Crystal, Case, Method, Defect formation energy [eV]
SiAs₂, "neutral Si vacancy (VSi) (site 1 of 2) in a sheet, arsenic-rich, 48 atoms/cell", DFT (r2SCAN), 2.4